Compound & Space group & Theory & Lattice parameter a [Å] & Unit-cell edge length b [Å] & c lattice constant [Å] \\
\hline
Al$_{6}$Co$_{5}$Ni & P2/m, #10 & r²SCAN & 6.346 & 2.825 & 8.015 \\